Calculated properties

(101) face of alpha-cristobalite SiO2 carrying 4.9 hydroxyls per square nanometre as single silanols, N atom (in C4H15HfN2O3Si; bonded to 2 C, Si and Hf) of the adsorbed product of the step Hf-O-H* + SiH(NMe2)3 → Hf-O-SiH(NMe2)2* + HNMe2 (earlier: HfCl4 binds at O-H and loses Cl as HCl, then H2O replaces the grafted group's Cl with OH, releasing HCl (three times)), θ = 0.61 nm⁻²
functional: PBEsol ΔSCF on r2SCAN+rVV10 geometries
remark: not checked against measurements; the product may have lower forms
N 1s binding energy shift with respect to N bound to 2 C and one Si in gaseous tris(dimethylamino)silane: 1.02 eV

clean MgO(100), C atom (in C3H9Si; bonded to 3 H and Si; one of 3 alike) of the adsorbed product of the step SiMe3(NMe2) → SiMe3* + NMe2*, θ = 0.71 nm⁻²
functional: PBEsol ΔSCF on r2SCAN+rVV10 geometries
remark: not checked against measurements; the product may have lower forms
C 1s CLS (reference: C bonded to 3 H and 1 Si in gaseous TMSDMA): -1.29 eV

single arsenic solute atom on a substitutional site 4.6 Å below the (10-10) surface of ruthenium
functional: r2SCAN+rVV10 on rescaled rev-vdW-DF2 geometries
remark: the same calculation in rev-vdW-DF2 missed its lab check on pure metals
energy change on replacing one ruthenium atom with arsenic drawn from gaseous AsH3 less 3/2 H2, the removed atom going to solid ruthenium: 0.24 eV

amorphous indium-zinc oxide (1:5 In:Zn), O atom (bonded to 2 In and 2 Zn; 3.07 Å from the defect) at an O vacancy holding one H (charge +1; as H on metal; the missing O was bonded to 3 In; nearest metals In at 2.1 Å, In at 2.2 Å, In at 2.9 Å, In at 3.5 Å and Zn at 3.6 Å)
functional: LAK on r2SCAN geometries
remark: such values missed their lab check; a learned potential made the glass
¹⁷O quadrupole coupling constant (C_Q): -3.07 MHz

interstitial O2 in a-InGaZnO with In:Ga:Zn = 2:1:3, void-adjacent site whose q = 0 configuration is triplet O2 with neither O metal-bound
functional: DD-PBE0
remark: a learned potential made the glass; not checked against measurements, and a related check on crystals missed; one site in one model
E_CBM - E(0/2−): 0.72 eV
E_CBM - E(0/−): 0.52 eV
E_CBM - E(−/2−): 0.92 eV

TiN(111), with a full layer of O in the places of the next N, and H on one O in three, F atom (bonded to Mo; F-Mo 1.84 Å) of intact adsorbed MoF6, coverage 1.08 per nm²
functional: RPBE ΔSCF on r2SCAN+rVV10 geometries
remark: its lab check passed, but had no case like this; an idealized termination; may be in another magnetic state; a bond of the surface opens
F 1s core-level binding energy (CLBE, Fermi-level reference, aligned to one measured peak): 684.23 eV

single H2 molecule on free-standing 1L h-BN with a triangular N-centred four-atom vacancy whose 6 edge atoms are replaced by O
functional: HSE06-D3(BJ) on r2SCAN+rVV10 geometries
remark: r2SCAN+rVV10 missed its lab check on the few such cases measured; partly strain, at r2SCAN+rVV10's lattice constant
saddle-point energy for passage through the sheet, referenced to the gas phase: 0.248 eV
through-plane migration barrier (physisorbed state → TS): 0.33 eV

the gas-phase dissociative electron attachment e⁻ + SiH2(NCO) → SiH2⁻ + NCO
functional: ωB97M-V//ωB97X-D3(BJ)
remark: not checked against measurements
0 K thermochemical threshold energy: 2.89 eV